Computed values

Calculations on ScNiP [Pnma] with GGA-PBEsol yield an electronic DOS in a window of about ±0.4 eV centered on the Fermi energy of 0.277 states/eV per atom.
With HSE06 hybrid DFT, we obtain for HfZr3NbN5 [I4mm] (remark: doubtful) an electronic DOS in a window of about ±0.4 eV centered on the Fermi energy of 0.296 states/eV per atom.
With DFT-LDA, we obtain for 4Hb-TaS2 [P63/mmc] an electronic DOS in a window of about ±0.4 eV centered on the Fermi energy of 0.524 states/eV per atom.
Calculations on a neutral nitrogen-on-carbon antisite (site 1 of 2) in Nb3AlC2N2 [P3m1] (32-atom cell) with HSE06 hybrid DFT yield an electronic DOS in a window of about ±0.4 eV centered on the Fermi energy of 0.287 states/eV per atom.
With HISS, we obtain for a zinc substitutional on niobium (6-fold site) in Nb3Si2 [P4/mbm] (1 in 18) an electronic DOS in a window of about ±0.4 eV centered on the Fermi energy of 0.351 states/eV per atom.
With WC, we obtain for V12Al3Ge [Pmmm] an electronic DOS in a window of about ±0.4 eV centered on the Fermi energy of 1.361 states/eV per atom.
Calculations on a neutral strontium vacancy in SrRhGa6 [P4/mmm] (32-atom cell) with HSE06 hybrid DFT yield an electronic DOS in a window of about ±0.4 eV centered on the Fermi energy of 0.314 states/eV per atom.
With GGA-PBEsol, we obtain for a molybdenum substitutional on tungsten (14-fold site) in Ta3W4Cr [P4/mmm] (1 in 16) an electronic DOS in a window of about ±0.4 eV centered on the Fermi energy of 0.556 states/eV per atom.
With rev-vdW-DF2, we obtain for L12 VIr3 an electronic DOS in a window of about ±0.4 eV centered on the Fermi energy of 0.683 states/eV per atom.
Calculations on Se substituting for N in TaMoN [P4/nmm] (12.5% Se) with r2SCAN meta-GGA yield an electronic DOS in a window of about ±0.4 eV centered on the Fermi energy of 0.267 states/eV per atom.
Calculations on an iridium substitutional on cobalt in ZrCo4Au [F-43m] (1 in 16) with r2SCAN+rVV10 yield an electronic DOS in a window of about ±0.4 eV centered on the Fermi energy of 0.906 states/eV per atom, a spin polarization near the Fermi level of -54.17 % and a largest local spin magnetic moment μ_spin of 1.799 μB.
Calculations on Y2AlCoIr2 [C2/m] with GGA-PBEsol yield an electronic DOS in a window of about ±0.4 eV centered on the Fermi energy of 0.870 states/eV per atom and an Y2AlCo3–Y2AlIr3 mixing energy (R-3m endmembers as reference) of -25.91 meV atom⁻¹.
With r2SCAN+SOC, we obtain for a neutral Au-on-Pd antisite in Pd6AuIn8 [R-3] (30-atom cell) an electronic DOS in a window of about ±0.4 eV centered on the Fermi energy of 0.318 states/eV per atom.
With HSE06 hybrid DFT, we obtain for a neutral aluminum-on-iridium antisite in IrCu2Al3 [P4/mmm] (24-atom cell) an electronic DOS in a window of about ±0.4 eV centered on the Fermi energy of 0.221 states/eV per atom.
With BEEF-vdW, we obtain for a lithium substitutional on iron (8-fold site) in η-Fe5Si3 (5% Li) an electronic DOS in a window of about ±0.4 eV centered on the Fermi energy of 0.854 states/eV per atom, a spin polarization near the Fermi level of -31.57 %, a total spin magnetic moment of the cell of 26.08 μB and a largest local spin magnetic moment μ_spin of 1.725 μB.
With HSE06 hybrid DFT, we obtain for the neutral phosphorus self-interstitial in ordered LaP0.5As0.5 [P4/mmm] (32-atom cell) an electronic DOS in a window of about ±0.4 eV centered on the Fermi energy of 0.129 states/eV per atom.